Calculated properties

r2SCAN + T-matrix and Boltzmann transport gives hafnium on the carbon site (HfC) in 4H-carborundum (P63mc) (4H, C h-site, q = 0, off-site relaxed Hf, akin to an interstitial plus adjacent vacancy, n_def = 1 × 10^20 cm^-3, directional average) (remark: this method missed its lab check) a κph at 300 K for a 20 nm phonon-boundary scattering length of 21.0 W/(m K), a κph at 300 K for a 100 nm phonon-boundary scattering length of 38.2 W/(m K) and a κph at 300 K for a 1000 nm phonon-boundary scattering length of 54.5 W/(m K).